Rb8Pt2As3P (Cm) by r²SCAN → average nearest-neighbor distance for arsenic atoms 2.346 Å, average nearest-neighbor distance for phosphorus atoms 2.220 Å
In₂Ba₃As₃P (Cm, no. 8) by r²SCAN → average nearest-neighbor distance for arsenic atoms 2.648 Å, average nearest-neighbor distance for phosphorus atoms 2.676 Å